- CsKSnCl6 (F-43m): DFT (PBE) (remark: doubtful: it includes the strain energy of another functional's geometry) enthalpy of mixing ΔH_mix from the Fm-3m end members Cs2SnCl6 and K2SnCl6 4.710 meV per atom